DFT results

Compound & Space group & Method & Result \\
\hline
HgNi5Br12 & C2/m & r2SCAN+U+rVV10 & main component Vzz of the EFG tensor at Hg 2.66 ×10²¹ V/m²; asymmetry parameter of the electric field gradient at Hg 0.00; absolute value of eQV_zz/h at the mercury nucleus 24.9 MHz; highest ν_NQR(Hg) 12.5 MHz \\
Ba2AuSi & Cmcm & r²SCAN & main component Vzz of the EFG tensor at Au 6.65 ×10²¹ V/m²; asymmetry parameter of the electric field gradient at Au 0.82; absolute value of eQV_zz/h at the gold nucleus 87.9 MHz; highest ν_NQR(Au) 48.7 MHz \\